DFT results

With r2SCAN meta-GGA, we obtain for Ba3Sr2Ca4Mg3Si6O24 in P3, #143 a density-of-states mass of conduction electrons of 0.43 m_e, an effective density of states at the conduction band edge at 300 K of 7.2e+18 cm⁻³, a ΔE to next CB of 0.17 eV, an effective mass (holes) of 14 m_e, a valence-band density-of-states effective mass of 9.1 m_e and an effective density of states in the valence band at 300 K of 6.9e+20 cm⁻³.
Calculations on Nb2CoRh in P4/mmm, #123 with r2SCAN meta-GGA yield a ρ × λ (worst axis) of 13.9 ×10⁻¹⁶ Ω m².
Calculations on Zr3Zn5 in Amm2, #38 with r2SCAN meta-GGA yield a bare Drude plasma energy of 3.18 eV, a minimum unscreened ħω_p over polarizations of 2.85 eV, a lowest plasmon energy of 14.56 eV, a −Re(ε)/Im(ε) at a wavelength of 633 nm of 0.05, a percentage of solar radiation absorbed by an opaque slab of 42 % and a fraction of daylight transmitted by a 10-nm-thick film of 23 %.
With r2SCAN meta-GGA, we obtain for LaYIr in C2/m, #12 a ρ × λ (worst axis) of 18.0 ×10⁻¹⁶ Ω m².
With r2SCAN meta-GGA, we obtain for LiNdP4O12 in C2/c a density-of-states mass of conduction electrons of 0.57 m_e, an effective density of states at the conduction band edge at 300 K of 1.1e+19 cm⁻³, a ΔE to next CB of 0.22 eV, an effective mass (holes) of 40 m_e, a valence-band density-of-states effective mass of 21 m_e and an effective density of states in the valence band at 300 K of 2.5e+21 cm⁻³.
With r2SCAN meta-GGA, we obtain for MnCo2Al3 in P4/mmm, #123 a ρ × λ (worst axis) of 122 ×10⁻¹⁶ Ω m².
With r2SCAN meta-GGA, we obtain for Hf3NiAl3Si2 in P-62m, #189 a Ni–Al nearest-neighbor distance of 2.47 Å, an Al–Si nearest-neighbor distance of 2.57 Å and a Hf–Ni nearest-neighbor distance of 2.63 Å.
Calculations on Cd2NpMoO8 in Cmmm, #65 with r²SCAN+U yield a Mo–O nearest-neighbor distance of 1.85 Å, a Np–O nearest-neighbor distance of 1.91 Å and a Cd–O nearest-neighbor distance of 2.22 Å.
With r2SCAN meta-GGA, we obtain for CuMgF6 in P312, #149 an average volume per atom of 10.9 Å3/atom.
Calculations on BaCu2Si in Pmmn, #59 with r2SCAN meta-GGA (remark: metallic, and in good metals electrons carry most of the heat) yield an electronic contribution to the thermal conductivity at 300 K (Wiedemann–Franz law) of 25 W m⁻¹ K⁻¹, a Pugh ratio (K/G) of 2.40, a vl of 4.09 km s⁻¹, a transverse sound velocity of 2.12 km s⁻¹, an average sound speed v_avg of 2.37 km s⁻¹, a TD of 255 K and a glass limit of κ_lat of 0.61 W m⁻¹ K⁻¹.
Calculations on Rb3CaPb2Br9 in P-3m1, #164 with r²SCAN+rVV10 yield a distance to the convex hull of 78 meV per atom, an energy of cohesion of 3.25 eV atom⁻¹, a ρ_calc of 4.05 g/cm³ and an energy of formation including the spin-orbit interaction of -1.596 eV atom⁻¹.
With r²SCAN+U, we obtain for BaCaFeF7 in P21/c, #14 a mean Bader basin volume V_Bader of Ba of 24.0 Å³, a mean Bader basin volume V_Bader of Ca of 11.6 Å³, a mean Bader basin volume V_Bader of Fe of 7.2 Å³ and a mean Bader basin volume V_Bader of F of 14.3 Å³.
With r2SCAN meta-GGA, we obtain for ZnSc5S8 in F-43m, #216 an enthalpy of formation of -1.97 eV atom⁻¹.
With r2SCAN meta-GGA, we obtain for TmMn6Ge6 in P6/mmm, #191 an ε2^inter(3 eV) of 17 and an ε2^inter(5 eV) of 13.
With r2SCAN meta-GGA, we obtain for BaNiPtIn2 in P4/nmm, #129 a R at λ = 450 nm of 46 %, a R at λ = 550 nm of 60 %, a R at λ = 633 nm of 64 % and a R at λ = 650 nm of 64 %.
Calculations on BaAu2P4 in Fddd, #70 with r2SCAN meta-GGA yield a dE_g/dP of 12.2 meV/GPa, a calculated derivative of the band gap with respect to ln V of -0.48 eV, a calculated volume deformation potential of the minimum direct band gap of -0.67 eV and a modulus of hydrostatic compression of 39.2 GPa.